First-principles data

Within ωB97M-V/SMD//B3LYP-D4, the intermediate in the aqueous oxidation of the Si-Ge bond of Si(GeH3)(SiH3)(OH)-GeH3 (a cluster model of SiGe) by peracetic acid (3 further explicit waters, etchant at 1 mol/L, multistep oxidation; at this point: adduct) is found to have a Si-Ge Wiberg bond order (bond to the leaving group) of 0.87, an intrinsic atomic orbital charge on the central Si of 0.80 e and an intrinsic atomic orbital charge on the leaving Ge of 0.16 e.
the Si(GeH₃)(OH)₂-GeH₃ cluster model of SiGe at the second transition state of silicon–germanium bond scission by HF₂⁻ in aqueous medium (1 further explicit water, etchant at 1 mol/L, associative path; at this point: Si-Ge breaks) was studied in ωB97M-V/SMD//B3LYP-D4, where its Si-Ge Wiberg bond order (bond to the leaving group) equals 0.32, its intrinsic atomic orbital charge on the central Si equals 1.50 e and its intrinsic atomic orbital charge on the leaving Ge equals -0.28 e.